Simulation summary

NbV5Ga2 (Pbam) was studied in r2SCAN, where its number of electrons in occupied 4d states per Nb atom equals 4.5, its occupied Nb 4d band centre relative to E_F equals -2.07 eV, its number of electrons in occupied 3d states per V atom equals 3.9, its occupied V 3d band centre relative to E_F equals -1.46 eV, its number of electrons in occupied 4s states per Ga atom equals 1.1 and its occupied Ga 4s band centre relative to E_F equals -7.26 eV. YPd6As4 (P-6m2) was studied in r2SCAN, where its number of electrons in occupied 4d states per Y atom equals 2.0, its occupied Y 4d band centre relative to E_F equals -3.15 eV, its number of electrons in occupied 4d states per Pd atom equals 9.2, its occupied Pd 4d band centre relative to E_F equals -3.55 eV, its number of electrons in occupied 4s states per As atom equals 1.6 and its occupied As 4s band centre relative to E_F equals -11.89 eV. Within r²SCAN+U+rVV10, NiTeF2 (R-3m) is found to have a number of electrons in occupied 3d states per Ni atom of 8.1, an occupied Ni 3d band centre relative to E_F of -5.21 eV, a number of electrons in occupied 5s states per Te atom of 1.9, an occupied Te 5s band centre relative to E_F of -11.01 eV, a number of electrons in occupied 5p states per Te atom of 3.9 and an occupied Te 5p band centre relative to E_F of -2.52 eV. Within r²SCAN+rVV10, GeF2 (Pnma) is found to have a number of electrons in occupied 4s states per Ge atom of 1.7, a mean energy of the filled germanium 4s states measured from the valence band edge of -3.52 eV, a number of electrons in occupied 4p states per Ge atom of 1.0, a mean energy of the filled germanium 4p states measured from the valence band edge of -3.19 eV, a number of electrons in occupied 2p states per F atom of 5.6 and a mean energy of the filled fluorine 2p states measured from the valence band edge of -3.92 eV. Within r²SCAN+rVV10, C3H5AgOS2 (P21/c) is found to have a number of electrons in occupied 4d states per Ag atom of 9.8, a mean energy of the filled silver 4d states measured from the valence band edge of -2.94 eV, a number of electrons in occupied 1s states per H atom of 0.7, a mean energy of the filled hydrogen 1s states measured from the valence band edge of -5.94 eV, a number of electrons in occupied 2p states per C atom of 2.6 and a mean energy of the filled carbon 2p states measured from the valence band edge of -6.00 eV. TiP2S6 (Fdd2) was studied in r²SCAN+rVV10, where its number of electrons in occupied 3d states per Ti atom equals 2.6, its mean energy of the filled titanium 3d states measured from the valence band edge equals -2.48 eV, its number of electrons in occupied 3p states per P atom equals 2.9, its number of electrons in occupied 3p states per S atom equals 4.5 and its mean energy of the filled sulfur 3p states measured from the valence band edge equals -2.32 eV. AuCl (P42/ncm) was studied in r²SCAN+rVV10, where its number of electrons in occupied 5d states per Au atom equals 9.6, its mean energy of the filled gold 5d states measured from the valence band edge equals -3.22 eV, its number of electrons in occupied 3p states per Cl atom equals 5.3 and its mean energy of the filled chlorine 3p states measured from the valence band edge equals -4.18 eV. Within r2SCAN, BaLu2O4 (Pnma) is found to have a number of electrons in occupied 2p states per O atom of 5.1 and a mean energy of the filled oxygen 2p states measured from the valence band edge of -1.81 eV. Within r2SCAN, Ca2In3Ga2 (C2/m) is found to have a number of electrons in occupied 4p states per Ga atom of 2.6 and an occupied Ga 4p band centre relative to E_F of -2.71 eV. Within r2SCAN, Ca2InTaO6 (C2/m) is found to have a number of electrons in occupied 2p states per O atom of 5.1 and a mean energy of the filled oxygen 2p states measured from the valence band edge of -1.76 eV. Within r²SCAN+rVV10, C22H16O2 (P1) is found to have a number of electrons in occupied 2p states per C atom of 2.8, a mean energy of the filled carbon 2p states measured from the valence band edge of -4.27 eV, a number of electrons in occupied 1s states per H atom of 0.7, a mean energy of the filled hydrogen 1s states measured from the valence band edge of -5.21 eV, a number of electrons in occupied 2p states per O atom of 4.4 and a mean energy of the filled oxygen 2p states measured from the valence band edge of -3.93 eV. Within r2SCAN, SrTi2Sb2O (P4/mmm) is found to have a number of electrons in occupied 2p states per O atom of 4.9 and an occupied O 2p band centre relative to E_F of -6.13 eV. Within r2SCAN, LaPdAuIn2 (P4/nmm) is found to have a number of electrons in occupied 5d states per La atom of 1.9, an occupied La 5d band centre relative to E_F of -2.16 eV, a number of electrons in occupied 4f states per La atom of 0.1, an occupied La 4f band centre relative to E_F of -1.56 eV, a number of electrons in occupied 4d states per Pd atom of 9.3 and an occupied Pd 4d band centre relative to E_F of -3.01 eV. Within r2SCAN, NbCoRhZn (F-43m) is found to have a number of electrons in occupied 3d states per Zn atom of 9.9 and an occupied Zn 3d band centre relative to E_F of -7.26 eV. BaSr2Mn2Si4O14 (C2) was studied in r²SCAN+U, where its number of electrons in occupied 2p states per O atom equals 5.2 and its mean energy of the filled oxygen 2p states measured from the valence band edge equals -3.52 eV. V2RhPd3 (Pmm2) was studied in r2SCAN, where its number of electrons in occupied 3d states per V atom equals 3.7, its occupied V 3d band centre relative to E_F equals -1.85 eV, its number of electrons in occupied 4d states per Rh atom equals 8.3, its occupied Rh 4d band centre relative to E_F equals -2.72 eV, its number of electrons in occupied 4d states per Pd atom equals 9.2 and its occupied Pd 4d band centre relative to E_F equals -3.38 eV. YScPt2Ga4 (Amm2) was studied in r2SCAN, where its number of electrons in occupied 4s states per Ga atom equals 1.1, its occupied Ga 4s band centre relative to E_F equals -6.96 eV, its number of electrons in occupied 4p states per Ga atom equals 2.3 and its occupied Ga 4p band centre relative to E_F equals -3.34 eV. Within r2SCAN, Y3Pd5 (P-62m) is found to have a number of electrons in occupied 4d states per Y atom of 1.9, an occupied Y 4d band centre relative to E_F of -2.76 eV, a number of electrons in occupied 4d states per Pd atom of 9.3 and an occupied Pd 4d band centre relative to E_F of -3.28 eV. YRh2Al2 (P4/nmm) was studied in r2SCAN, where its number of electrons in occupied 4d states per Y atom equals 1.8, its occupied Y 4d band centre relative to E_F equals -2.70 eV, its number of electrons in occupied 4d states per Rh atom equals 8.5, its occupied Rh 4d band centre relative to E_F equals -2.77 eV, its number of electrons in occupied 3p states per Al atom equals 2.1 and its occupied Al 3p band centre relative to E_F equals -3.14 eV. C20H20Cu5N6O14 (P-1) was studied in r²SCAN+rVV10, where its number of electrons in occupied 2p states per N atom equals 3.3, its mean energy of the filled nitrogen 2p states measured from the valence band edge equals -5.59 eV, its number of electrons in occupied 1s states per H atom equals 0.6 and its mean energy of the filled hydrogen 1s states measured from the valence band edge equals -6.64 eV. Within r2SCAN, Ba3(BO3)P (P63/mmc) is found to have a number of electrons in occupied 5p states per Ba atom of 5.9, a mean energy of the filled barium 5p states measured from the valence band edge of -12.97 eV, a number of electrons in occupied 2p states per B atom of 1.0, a mean energy of the filled boron 2p states measured from the valence band edge of -5.81 eV, a number of electrons in occupied 3p states per P atom of 4.9 and a mean energy of the filled phosphorus 3p states measured from the valence band edge of -0.67 eV. Na2PdH6 (Fm-3m) was studied in r2SCAN, where its number of electrons in occupied 4d states per Pd atom equals 9.0, its mean energy of the filled palladium 4d states measured from the valence band edge equals -2.61 eV, its number of electrons in occupied 1s states per H atom equals 1.3 and its mean energy of the filled hydrogen 1s states measured from the valence band edge equals -1.74 eV. Within r2SCAN, Ti5NbSn2 (I4/mmm) is found to have a number of electrons in occupied 3d states per Ti atom of 2.9, an occupied Ti 3d band centre relative to E_F of -1.33 eV, a number of electrons in occupied 4d states per Nb atom of 4.6, an occupied Nb 4d band centre relative to E_F of -1.47 eV, a number of electrons in occupied 5s states per Sn atom of 1.3 and an occupied Sn 5s band centre relative to E_F of -8.35 eV. Within r2SCAN, ZnH4C4O4 (C2) is found to have a number of electrons in occupied 3d states per Zn atom of 9.9, a mean energy of the filled zinc 3d states measured from the valence band edge of -3.76 eV, a number of electrons in occupied 1s states per H atom of 0.7, a mean energy of the filled hydrogen 1s states measured from the valence band edge of -4.25 eV, a number of electrons in occupied 2p states per C atom of 2.5 and a mean energy of the filled carbon 2p states measured from the valence band edge of -4.52 eV.